When NbSnO4 in Cm, No. 8 is calculated with r2SCAN+rVV10, the computed Kane parameter Ep for the transition across the lowest direct bandgap is 0.08 eV.
We ran DFT-r2SCAN on LiLuMg18Se16S4 in P3m1 (gap: G0W0, wavelength: 589, thickness: 500) and found that its computed Kane parameter Ep for the transition across the lowest direct bandgap is 0.02 eV.
When HgMgO2 in R-3m, No. 166 is calculated with DFT-r2SCAN, the computed Kane parameter Ep for the transition across the lowest direct bandgap is 0.03 eV.
We ran DFT-r2SCAN on brookite TiO2 in Pbca (gap: HSE06, wavelength: 589, thickness: 500) and found that its computed Kane parameter Ep for the transition across the lowest direct bandgap is 0.00 eV.
When CuSbTeSe in P3m1, No. 156 is calculated with DFT-r2SCAN, the computed Kane parameter Ep for the transition across the lowest direct bandgap is 1.62 eV.
We ran DFT-r2SCAN on Zr12O23 in P1 (gap: G0W0, wavelength: 230, thickness: 500) and found that its computed Kane parameter Ep for the transition across the lowest direct bandgap is 0.03 eV.
When Hg2AsO3 in P-31m, No. 162 is calculated with DFT-r2SCAN, the computed Kane parameter Ep for the transition across the lowest direct bandgap is 0.01 eV.
When Y5Si3N9 in Cmce is calculated with DFT-r2SCAN, the computed Kane parameter Ep for the transition across the lowest direct bandgap is 0.00 eV.
We ran r2SCAN+rVV10 on PrBa2AsS2 in I4/mmm, No. 139 (remark: 4f levels left out) and found that its computed Kane parameter Ep for the transition across the lowest direct bandgap is 2.05 eV.
When TlCs2As3P4 in Cc, No. 9 (gap: HSE06, wavelength: 589, thickness: 500) is calculated with r2SCAN+rVV10, the computed Kane parameter Ep for the transition across the lowest direct bandgap is 0.01 eV.
We ran r2SCAN+rVV10 on Nb2BaO4 in Pmmn, No. 59 and found that its computed Kane parameter Ep for the transition across the lowest direct bandgap is 0.51 eV.
We ran DFT-r2SCAN on Zn3Ni4Sc4Li3Sb7 in Imm2, No. 44 (gap: HSE06, wavelength: 193, thickness: 500) and found that its computed Kane parameter Ep for the transition across the lowest direct bandgap is 0.07 eV.
We ran r2SCAN+U on VCrO4 in Cc, No. 9 and found that its computed Kane parameter Ep for the transition across the lowest direct bandgap is 0.05 eV, its computed energy of the absorption threshold above the fundamental gap is 0.23 eV, its refractive-index anisotropy at 589 nm is 0.537 and its refractive index at a wavelength of 589 nm is 2.94.
We ran DFT-r2SCAN on CuH in F-43m, No. 216 and found that its computed Kane parameter Ep for the transition across the lowest direct bandgap is 4.83 eV.
When W15Te6Se14S10 in P-6, No. 174 is calculated with DFT-r2SCAN, the computed Kane parameter Ep for the transition across the lowest direct bandgap is 0.00 eV.
We ran DFT-r2SCAN on In2WO4 in P-3m1 and found that its computed Kane parameter Ep for the transition across the lowest direct bandgap is 2.06 eV.
We ran r2SCAN+rVV10 on MoInTe2Br in Pca21, No. 29 and found that its computed Kane parameter Ep for the transition across the lowest direct bandgap is 1.36 eV.
When Dy2S3 in R-3c, No. 167 is calculated with DFT-r2SCAN (remark: 4f levels left out), the computed Kane parameter Ep for the transition across the lowest direct bandgap is 0.56 eV.
We ran r2SCAN+U on CoFe3Rh8O16 in P-4m2 (gap: HSE06, wavelength: 496, thickness: 200) and found that its computed Kane parameter Ep for the transition across the lowest direct bandgap is 0.86 eV.
When inverse trirutile WV2O6 is calculated with DFT-r2SCAN, the computed Kane parameter Ep for the transition across the lowest direct bandgap is 0.00 eV.
When NdAsSe in Amm2, No. 38 (gap: HSE06, wavelength: 589, thickness: 500) is calculated with r2SCAN+rVV10 (remark: 4f levels left out), the computed Kane parameter Ep for the transition across the lowest direct bandgap is 0.19 eV.
When GaO in P63/mmc, No. 194 is calculated with DFT-r2SCAN, the computed Kane parameter Ep for the transition across the lowest direct bandgap is 2.50 eV.
When Fe2O3 in Pna21, No. 33 is calculated with r2SCAN+U, the computed Kane parameter Ep for the transition across the lowest direct bandgap is 0.00 eV, the computed energy of the absorption threshold above the fundamental gap is 0.22 eV, the refractive-index anisotropy at 589 nm is 0.054 and the refractive index at a wavelength of 589 nm is 2.72. As measured, Fe2O3 (hematite, R-3c) has a size of the birefringence of 0.28 (at 589 nm, approximate) and a refractive index of 3.22 (at 589 nm).
We ran DFT-r2SCAN on CaTiSiO5 in C2/c and found that its computed Kane parameter Ep for the transition across the lowest direct bandgap is 0.00 eV.